Computed values

* FeNiB2 in Amm2, biaxial ε∥ = +2.4%, (001) plane: MACE-MPA-0 (machine-learned potential) energy relative to the unstrained cell 9.949 meV/atom, mean in-plane stress, positive in tension 8.064 GPa
* HfNbN2 in Imma: DFT-PBEsol density of states within about 0.4 eV of the Fermi level 0.368 states/eV per atom
* ordered Mg0.125Zn0.875Te in Pm: SevenNet-l3i5 (machine-learned potential) (remark: without LO-TO splitting) top optical phonon 254 cm-1
* Pd3NiGe2Si2 in Pm: DFT-PBE (remark: doubtful: it includes the strain energy of another functional's geometry) energy of formation -0.42 eV/atom
* Mg5Cd2O7 in I4/mmm, biaxial ε∥ = +1.5%, (001) plane: DFT-PBE mean electron mass 0.26 m_e
* WNb2Mo3Co7 in R3m, biaxial ε∥ = -0.75%, (11-20) plane: DFT-r2SCAN (remark: doubtful) volume 13.1 Å³/atom
* Zn3S2Se in P3m1: HSE06@PBE calculated band gap 2.67 eV
* BaCoFeF7 in C2: PBE+U volume 13.9 Å³/atom
* CdCuS2 in P3m1: PET-OMat-S (machine-learned potential) shear modulus (Hill average) 14.33 GPa, Young's modulus (Hill average) 39.92 GPa, elastic constant C11 78.29 GPa, elastic constant C12 52.46 GPa, elastic constant C13 46.32 GPa, elastic constant C33 115.9 GPa
* ordered Sc0.8Al0.2N in R-3m, [11-20] axis strained uniaxially by -1.5%: PET-OMat-S (machine-learned potential) energy relative to the unstrained cell 2.698 meV/atom, uniaxial stress, positive in tension -5.381 GPa
* ordered Si0.25Ge0.75S2 in C2: HSE06@PBE calculated band gap 2.60 eV
* GeZr2O6 in C2: MACE-MPA-0+D3(BJ) (machine-learned potential) (remark: without LO-TO splitting) top optical phonon 832 cm-1
* rhombohedral perovskite HgTiO3 in R-3c: DFT-PBEsol energy of formation -1.96 eV/atom
* Cd3Cu4O7 in Imm2: SevenNet-0 (machine-learned potential) lowest optical phonon at the zone centre (negative if imaginary) 41.61 cm⁻¹
* ordered SrZr0.5Ti0.5O3 in I4/m: HSE03 calculated band gap 3.92 eV
* IrCoAl4 in P4/mmm: DFT-r2SCAN lowest optical phonon at the zone centre (negative if imaginary) 129.8 cm⁻¹